DFT results

## LaGaSe2 [R-3m]
r²SCAN+rVV10 results
magnetic moment: 0.0 μB per atom

## scandium(II) oxide [Pmmn, orthorhombic]
DFT (r2SCAN) results
magnetic moment: 0.0 μB per atom

## ordered AgI1.5Br0.5 [P21/m, monoclinic]
r²SCAN+rVV10 results
magnetic moment: 0.0 μB per atom

## pyrite-type zinc diselenide
DFT (r2SCAN) results
magnetic moment: 0.0 μB per atom

## Nb3Se2 [I4/mmm]
r²SCAN+rVV10 results
magnetic moment: 0.0 μB per atom

## ordered Sr0.5Ca0.5P [P-62m, hexagonal]
DFT (r2SCAN) results
magnetic moment: 0.0 μB per atom

## Ta2TiB2 [P4/mbm, tetragonal]
DFT (r2SCAN) results
magnetic moment: 0.0 μB per atom

## SrPdSb [Pnma]
r²SCAN+rVV10 results
magnetic moment: 0.0 μB per atom

## Mn2VB4 [Immm, orthorhombic]
DFT (r2SCAN) results
magnetic moment: 0.7 μB per atom

## iridium monoboride [P-6m2, hexagonal]
DFT (r2SCAN) results
magnetic moment: 0.0 μB per atom

## Hf2Y2N3 [C2/m, monoclinic]
DFT (r2SCAN) results
magnetic moment: 0.0 μB per atom

## CdBa [Pm-3m, cubic]
revTPSS results
magnetic moment: 0.0 μB per atom

## KLiCdO2 [C2/m]
DFT (r2SCAN) results
magnetic moment: 0.0 μB per atom

## WRu5Si4 [R-3m]
DFT (r2SCAN) results
remark: the magnetic order is undecided
magnetic moment: 0.1 μB per atom

## anti-K2NiF4-type Bi2Ca4O
DFT (r2SCAN) results
magnetic moment: 0.0 μB per atom

## Pt3Rh [I4/mmm, tetragonal]
DFT (r2SCAN) results
magnetic moment: 0.5 μB per atom